HSE06 ΔSCF gives a Si atom (bonded to 3 O at 1.62 to 1.64 Å and 1 Si at 2.49 Å; 1.5 Å from the defect's centre; 4.9 Å into the amorphous SiO2 from the interface) at an O vacancy (charge 0; 4.4 Å into the amorphous SiO2 from the interface) in a stack of a-SiO2/a-InGaZnO4 stack (model 2) (remark: atoms' shifts narrowly missed their lab check; one small model of the interface; the frozen core made Si's shifts 12% too large in test molecules) a Si 2p BE shift vs. the same atom without the defect of -0.63 eV.
rev-vdW-DF2 gives the reaction cyclo[CH(SiCl)CHCHCHCH]* → cyclo[CH(Si)CHCHCHCH]* + Cl* on Ni/Si-terminated NiSi(010) (axes b < a < c) (remark: not checked against measurements) a surface reaction energy ΔE, each adsorbate in its own cell of 0.42 eV.
r²SCAN+rVV10//rev-vdW-DF2 predicts that an adlayer of atomic H on Al-terminated Al3Ta(110) (1.4 nm² cell) (remark: not checked against measurements; the surface itself rearranges) has an average formation energy per adsorbate at a coverage of 15.1 nm⁻², relative to gas-phase H2 of -0.15 eV, an average formation energy per adsorbate at a coverage of 17.2 nm⁻², relative to gas-phase H2 of -0.13 eV and an average formation energy per adsorbate at a coverage of 23.7 nm⁻², relative to gas-phase H2 of -0.03 eV.
LDA predicts that wurtzite GaN in which Be replaces 18.8% of the cations and 6.25% of the N sites are left vacant for charge compensation (zero pressure, one Ga39Be9N45 SQS) (remark: not checked against measurements) has a thickness-extensional coupling factor squared, k_t² of 1.8 %.
PBEsol gives polar orthorhombic (Pca21) HfO2 with Y on 6.25% of the cation sites, Si on 3.12% of the cation sites and compensating vacancies on 1.56% of the O sites (stress-free, one quasi-random Hf29Y2SiO63 cell, uniform polarization reversal through the tetragonal structure) (remark: the same calculation in r2SCAN+rVV10 missed its lab check; real films switch at far lower fields) an intrinsic coercive field for forward switching, from the steepest slope of the energy path of 11.1 MV/cm and a backward-switching intrinsic Ec, from the steepest gradient of the energy–polarization path of 8.2 MV/cm.
DD-RSH-CAM predicts that a Cu_In center in cubic In3AlAs4 in P-43m (ordered phase of the alloy) (remark: a charge may not be stable; a further charge may be stable; this method missed its lab check) has a minimum stable charge state of -2 e.
r²SCAN+rVV10 gives the etch step H2O2(g) → H2O (near the surface, with no covalent bond to it) + O (on the site's own Si and its neighbour Si), with the surface's Si-Si (the named bond) parted (the first reaction of H2O2 near the Si-Si dimer bond of (*Si)2(*SiH)Si(OH)) on Si(100)-(2×1), with one H on each dimer atom (1.18 nm² cell) (remark: this method missed its lab check on barriers; another bond may react more easily) a forward activation barrier starting from the adsorbed reactant of 0.61 eV, a transition state energy with respect to the separated reactants of 0.19 eV and a reverse barrier of 5.99 eV.
RPBE on rescaled r²SCAN geometries predicts that a free-standing 0.31 nm thick (111) film of cubic cobalt disilicide (CoSi2) in Fm-3m (atomic layers: 3, termination: Si on Co (both faces), unrelaxed first interlayer spacing: 0.77 Å, temperature: 300 K, current direction: [10-1]) (remark: not checked against measurements) has a ballistic conductance divided by width (Gb/W) of 4.37 G₀/nm, a ballistic conductance per unit area of 1.09 ×10¹⁵ S/m², a ratio of ballistic conductance per cross-sectional area to that of the bulk of 1.39 and a conductivity ratio σ/σ_bulk assuming equal, constant relaxation times of 1.48.
r²SCAN predicts that an In atom (bonded to 6 O at 2.08 to 2.43 Å) in amorphous 3:1:2 indium-gallium-zinc oxide (pristine structure from quench run 7) (remark: such values missed their lab check, which had only other elements; a learned potential made the glass) has a C_Q (e²qQ/h) of ¹¹⁵In of 250 MHz and a quadrupolar asymmetry parameter ηQ of 0.65.
CCSD(T)//ωB97X-D3(BJ) gives gas-phase CF3⁺ formation via e⁻ + BH2(CF3) → BH2 + CF3⁺ + 2e⁻ (remark: not checked against measurements) a thermochemical onset at 0 K of 13.45 eV.
HSE06 gives the H_i–F_O center in C-type scandia (energetically preferred configuration in each charge state) (remark: the pair may not be bound; not checked against measurements) a minimum principal component of the elastic dipole tensor, charge state +2, Fermi level at the valence band maximum (positive for expansion) of 3.3 eV, a middle eigenvalue of the elastic dipole tensor, charge state +2, EF at the valence band maximum (positive for lattice expansion) of 5.0 eV and an elastic dipole tensor, max. principal value (q = +2, EF at VBM, > 0 for expansion) of 7.4 eV.
ωB97M-V/SMD//B3LYP-D4 gives the aqueous cleavage of the Ga-N bond of Ga(OH)2(H2O)-NHGa(OH)2(H2O) (a cluster model of GaN) by NH2OH (by its O) (3 further explicit waters, etchant at 1 mol/L, a path on which the metal first binds the new group) (remark: this method missed its lab check; includes the metal's uptake of water; the metal may hold too few waters; forms with a further bridge, which can be much lower, were left out) an electronic energy of the reactant complex relative to the isolated reactants of -89.2 kJ/mol, an electronic energy of the first saddle point (Ga–O bond formation) measured from the separated reactants of -52.0 kJ/mol, a ΔEel of the intermediate vs. separated reactants (scissile bond intact, new non-aqua ligand on the metal) of -90.2 kJ/mol, a second-step (Ga–N bond scission) transition-state electronic energy relative to the reactants at infinite separation of -28.2 kJ/mol and a ΔE_elec of the product complex vs. separated reactants of -97.3 kJ/mol.
r²SCAN+rVV10 gives a t-HfO2 (101) slab in vacuum (P42/nmc, 6 cation layers) (planes indexed in a 3.6 Å × 3.6 Å × 5.2 Å cell, no surface passivation, 1 substitutional Mg (Hf site, 2nd cation layer) and 1 vacant O site per 45 Å² cell) (remark: not checked against measurements; the doped film is only metastable) an average effective coordination number of Mg of 5.9, an average Mg–ligand distance in the first coordination shell of 2.126 Å, an avg. Mg partial charge (Bader) of 1.71 e, a minimum distance r_min from Mg to the O vacancy site of 2.26 Å and an average change in bond vectors far from the dopants of 0.03 Å.
B2GP-PLYP-D3(BJ)//ωB97X-D3(BJ) gives the gas-phase dissociative ionization e⁻ + CHF2CH2 → CH2=CF2 + H⁺ + 2 e⁻ (parent molecule: 2,2-difluoroethyl radical) (remark: not checked against measurements) a thermochemical onset at 0 K of 15.09 eV.
r²SCAN gives wurtzite AlN co-doped with Mg (4.17% of cation sites) and Ti (4.17% of cation sites) (zero stress, one Al44Mg2Ti2N48 SQS supercell, best unconstrained minimum-energy path found for switching 48 f.u.) (remark: not checked against measurements) an activation barrier for ferroelectric switching of 84.7 meV per formula unit.
scalar-relativistic ωB97M-V gives an isolated pair of neutral Pd atoms (lowest electronic state found, head-on collision, by centre-of-mass energy) (remark: not checked against measurements) a minimum internuclear distance at a collision energy of 1000 eV of 0.699 Å and a minimum internuclear distance at a collision energy of 3000 eV of 0.502 Å.
HSE06 gives wurtzite ZnO doped with 58.3% Mg on the cation sites (zero pressure, one Mg28Zn20O48 SQS) (remark: not checked against measurements) a lattice parameter a of 3.263 Å and a lattice constant c of 5.144 Å.
B2GP-PLYP-D3(BJ)//ωB97X-D3(BJ) predicts that dissociative electron ionisation of isolated Nb(SH) (products: Nb⁺, SH, 2 e⁻) (remark: not checked against measurements; an atom's spin-orbit lowering may be too small) has a thermochemical onset at 0 K of 10.30 eV.
r²SCAN+rVV10 gives a t-ZrO2 (101) slab in vacuum (P42/nmc, 4 cation layers) (indices based on a 3.6 × 3.6 × 5.2 Å unit cell, bare surfaces) (remark: not checked against measurements; the k-mesh can miss a band edge) a two-surface average ionization energy (IE) of 7.15 eV, an electron affinity χ (two-surface average) of 2.92 eV and a computed bandgap energy (counting any surface states) of 4.23 eV.
r²SCAN+rVV10 predicts that a freestanding (110)-oriented monoclinic HfO2 (P21/c) thin film with a thickness of 8 cation layers (with 2 adsorbed H2O per face in a 38 Å² surface unit cell) (remark: not checked against measurements) has a tensile surface stress along the 5.25 Å in-plane lattice vector (compression negative) of -0.42 N/m, a transverse surface stress (90° to the 5.25 Å cell axis, tensile > 0) of 0.83 N/m and a shear surface stress along the 5.25 Å cell edge (absolute value) of 0.01 N/m.
RPBE predicts that Cu-doped Σ3 (111)[1-10] symmetric tilt grain boundary of fcc Al (Γ = 1/0.83 atoms/nm²) (remark: only its sign in r2SCAN was checked against measurements) has an effect of solute on work of separation, per solute atom, Rice-Wang (positive = cohesion-enhancing, negative = embrittling), ground-state solute site on either fracture surface of 0.00 eV.
ωB97M-V//ωB97X-D3(BJ) gives gaseous TiF3(NH3) (name: amminetrifluorotitanium) (remark: a ground state's spin is unsure; spin-contaminated) a contribution of titanium 3d atomic orbitals to the molecular orbital holding the excess electron in the dissociated anion of 68 %, a contribution of titanium 4s atomic orbitals to the molecular orbital holding the excess electron in the dissociated anion of 29 % and a r.m.s. radius of the captured electron's orbital in the anion after dissociation of 1.6 Å.
scalar-relativistic LDA gives an isolated pair of neutral Mn and Cs atoms (lowest electronic state found, relative to the separate atoms) (remark: not checked against measurements) an energy relative to the separated atoms at R = 0.3 Å of 8483.0 eV, an energy relative to the separated atoms at R = 0.35 Å of 5731.1 eV, an energy relative to the separated atoms at R = 0.4 Å of 4022.9 eV, an energy relative to the separated atoms at R = 0.45 Å of 2884.4 eV, an energy relative to the separated atoms at R = 0.5 Å of 2066.7 eV and an energy relative to the separated atoms at R = 0.6 Å of 1111.6 eV.
CCSD(T)//ωB97X-D3(BJ) gives gaseous CrO2 (name: chromium dioxide) (remark: not checked against measurements) a vertical IP of 10.38 eV, a VEA of 2.25 eV and an adiabatic electron affinity of 2.44 eV.
PBEsol predicts that wurtzite GaN co-doped with Sr (8.33% of cation sites) and Ti (8.33% of cation sites) (σ = 0, Ga40Sr4Ti4N48 SQS (one configuration), homogeneous P reversal, wurtzite → h-BN-like → inverted wurtzite) (remark: the same calculation in r2SCAN+rVV10 missed its lab check; real films switch at far lower fields) has an intrinsic coercive field for forward switching, from the steepest slope of the energy path of 34.8 MV/cm and a backward-switching intrinsic Ec, from the steepest gradient of the energy–polarization path of 34.8 MV/cm.
r²SCAN+rVV10 gives a C atom (in a molecule with no bond to the surface; bonded to 3 H and C; one of 4 alike) of intact adsorbed SiH2(NEt2)2 on amorphous SiO2 with 4.1 OH per nm² (coverage 0.69 per nm²) (remark: one small patch, and a learned potential made the glass; the surface is metastable, as it has a lower form) a bond length d(C-H) of 1.09 Å, a r(C-C) of 1.52 Å and a vertical position with respect to the top non-H surface atom prior to adsorption of 1.7 Å.
HSE06-D3(BJ)//r²SCAN+rVV10 predicts that the reaction Hf* + 4 F* + 2 Zn(C2H5)2(g) → Hf vacancy + HfF2(C2H5)2(g) + 2 ZnF(C2H5)(g) at a top Hf atom (originally bonded to 6 F) on HfF4 (100) surface (1.52 nm² surface cell) (remark: r2SCAN+rVV10 missed its lab check on which materials etch) has an overall reaction energy, normalized per atom removed of 5.41 eV.
ωB97M-V//ωB97X-D3(BJ) predicts that free-electron attachment to vapor-phase CO(OH)2 releasing one oxygen atom and leaving C(OH)2⁻ as a loosely bound adduct of its fragments (parent molecule: carbonic acid) (remark: not checked against measurements) has a thermochemical onset at 0 K of 5.26 eV.
RPBE//rev-vdW-DF2 predicts that Ti(NH) adsorbed on the N/Ti-terminated TiN(100) surface (remark: the same calculation in rev-vdW-DF2 missed its lab check) has a formation energy with Ti(s), NH3(g) and H2(g) as reference states of 1.25 eV.
HSE06 predicts that Cl interstitial in a metal–insulator–metal stack of amorphous Al2O3 with Mo(110) electrodes (2.6 Å from the outermost atomic plane of the electrode at interface 1, 8.9×10¹³ cm⁻²) (remark: one site in one model; only its sign was checked against measurements) has a ΔΦe, positive for increasing effective work function of 0.21 eV.
B2GP-PLYP-D3(BJ)//ωB97X-D3(BJ) gives the gas-phase dissociative electron attachment e⁻ + Si(nBu)Cl3 → Si(nBu)Cl2⁻ + Cl (remark: not checked against measurements) a thermochemical onset at 0 K of 2.59 eV.
DD-r²SCAN gives the O_i–O_N center in beta-silicon nitride (energetically preferred configuration in each charge state) (remark: not checked against measurements) a minimum principal component of the elastic dipole tensor, charge state -1, Fermi level at the valence band maximum (positive for expansion) of -3.3 eV, a middle eigenvalue of the elastic dipole tensor, charge state -1, EF at the valence band maximum (positive for lattice expansion) of -0.7 eV and an elastic dipole tensor, max. principal value (q = -1, EF at VBM, > 0 for expansion) of 12.8 eV.